Calculated properties

CCHCCCH(C)O adsorbed on Ru(10-15)
functional: rev-vdW-DF2
remark: this method missed its lab check
formation energy E$_{f}$ with respect to gaseous CH$_{4}$, H$_{2}$O and H$_{2}$: 6.64 eV

Cl occupying the oxygen site in amorphous 2:2:1 In-Ga-Zn oxide, O site with Zn–O = 1.91 Å and In–O = 2.14, 2.18, 2.25 Å before defect formation, E$_{F}$ = E$_{CBM}$, chemical potentials from ½Cl$_{2}$ and ½O$_{2}$
functional: HISS
remark: a learned potential made the glass; not checked against measurements; one site in one model
energy of formation for charge state +1: 2.55 eV
energy of formation for charge state -1: 3.50 eV